Computed values

[r2SCAN+rVV10] HfMo2O8 (space group P-31c), (0001) surface: ionization potential = 9.07 eV
[DFT (r2SCAN)] Ba3O5(1 1 0) surface (space group #107): ionization potential = 3.07 eV
[DFT (r2SCAN)] HgSiSe3(0 0 1) surface (space group #62): ionization potential = 5.91 eV
[DFT (r2SCAN)] Be2SiS2Br4(1 0 0) surface (space group #72): ionization potential = 6.45 eV
[r2SCAN+U+rVV10] triclinic FeVO4 (space group P-1), (01-1) surface: ionization potential = 7.28 eV
[r2SCAN+rVV10] TiPt2S6(0001) surface (space group #164): ionization potential = 6.11 eV
[r2SCAN+rVV10] 1T-hafnium(IV) sulfide(0001) surface: ionization potential = 6.68 eV
[DFT (r2SCAN)] Ag3SbS4(0 1 0) surface (space group #31): ionization potential = 5.78 eV
[DFT (r2SCAN)] La4O4TeSe (space group P-3m1), (01-12) surface: ionization potential = 3.82 eV
[r2SCAN+rVV10] CaIn2Se4 (space group Cccm), (011) surface: ionization potential = 6.37 eV
[DFT (r2SCAN)] SrYMgTaO6 (space group P21), (100) surface: ionization potential = 5.73 eV
[DFT (r2SCAN)] BaBeH2F2 (space group Pnma), (001) surface: ionization potential = 5.39 eV
[r2SCAN+rVV10] NaCl-type strontium monotelluride(1 0 0) surface: ionization potential = 4.73 eV
[DFT (r2SCAN)] NbVO5 (space group P4/n), (001) surface: ionization potential = 9.02 eV
[r2SCAN+rVV10] YB3O6 (yttrium metaborate) (space group #2), (0 0 1) facet: ionization potential = 7.96 eV
[DFT (r2SCAN)] ZrMo2O8 (space group P4/nnc), (101) surface: ionization potential = 8.98 eV
[r2SCAN+rVV10] Sr2LiSbTe(10-10) surface (space group #194): ionization potential = 3.65 eV
[DFT (r2SCAN)] GaAlN2 (space group Pmc21), (010) surface: ionization potential = 5.99 eV
[r2SCAN+rVV10] MgTeO3 (magnesium tellurite) (space group #182), (0001) facet: ionization potential = 5.45 eV
[r2SCAN+U+rVV10] CuCrO4 (cupric chromate) (space group #62), (0 2 1) facet: ionization potential = 7.98 eV
[r2SCAN+rVV10] BeHgTe2(1 1 2) surface (space group #115): ionization potential = 5.22 eV
[DFT (r2SCAN)] BaFe2As2 (barium iron arsenide) (space group #139), (0 0 1) facet: ionization potential = 1.17 eV
[r2SCAN+U] KMnO4 (permanganate of potash) (space group #62), (2 1 0) facet, no spin: ionization potential = 7.92 eV
[DFT (r2SCAN)] Sn2Sr5P6(1 0 0) surface (space group #55): ionization potential = 2.94 eV